- SrNiO2 (010) surface (No. 15), non-spin-polarized: r2SCAN specific surface energy 0.77 J/m^2
- Sc2NiAs (010) surface (No. 63), non-spin-polarized: r2SCAN specific surface energy 0.66 J/m^2
- aluminum telluride (10-10) surface (No. 169): r²SCAN+rVV10 specific surface energy 0.44 J/m^2
- SnS (Ama2), (010) surface: r²SCAN+rVV10 specific surface energy 0.24 J/m^2
- orthorhombic antiperovskite Sr3SiO (001) surface: r2SCAN specific surface energy 0.68 J/m^2
- CaBiZnVO6 (P21/m), (100) surface: r2SCAN specific surface energy 0.77 J/m^2
- CoOsSiP7 (110) surface (No. 7), non-spin-polarized: r2SCAN (remark: may be polar) specific surface energy 1.41 J/m^2
- In4SnS8 (R3m), (11-23) surface: r²SCAN+rVV10 specific surface energy 0.44 J/m^2